Simulation summary

Calculations on a regular Si-Si bond with added H and OH near the interface of SiO2 on Si0.75Ge0.25(001) strained to Si (depth in Si₀.₇₅Ge₀.₂₅ = 1.6 Å, relative to interface 1) with TASK (remark: one site in one model; shallow levels aren't counted; a lower structure may be missing; its depth differs with its charge) yield a thermodynamically stable charge state for all Fermi levels in the Si₀.₇₅Ge₀.₂₅ gap of 0.00 e.
With r2SCAN, we obtain for Sb on Si's site near the interface of pseudomorphic Si0.75Ge0.25 on Si(001) (2.1 Å deep in Si₀.₇₅Ge₀.₂₅, measured from interface 1, 4-fold coordinated by Si) (remark: one site in one model; shallow levels aren't counted) a thermodynamically stable charge state for all Fermi levels in the Si₀.₇₅Ge₀.₂₅ gap of 1 e.